Simulation summary

| formula | symmetry | case | theory | remark | result |
|---|---|---|---|---|---|
| α-Al2O3 | - | native O interstitial, q = +1, point group C1 | r²SCAN | - | bond length O-O (at the defect) 1.363 Å; net spin moment 1 μB |
| InGaZnO4 | P2/m, #10 | O–W complex (O_i–W_In), Ga/Zn row ordering, q = +3, point group C1 | HSE06 at r2SCAN's lattice | further local modes may be missing | bond length O-O (at the defect) 1.403 Å |
| c-In2O3 | - | O–Mo complex (O_i–Mo_In), q = +3, point group C1 | RPBE at r2SCAN's lattice | the defect has a further local mode, which wasn't calculated | bond length O-O (at the defect) 1.457 Å |
| low quartz (SiO2) | - | O–O complex (O_i–O_i), q = -2, point group C1 | r²SCAN | further local modes may be missing | bond length O-O (at the defect) 1.474 Å; net spin moment 0 μB |
| monoclinic HfO2 | P2_1/c, #14 | O–Sn complex (O_i–Sn_Hf), q = +1, point group C1 | RPBE at r2SCAN's lattice | - | bond length O-O (at the defect) 1.425 Å |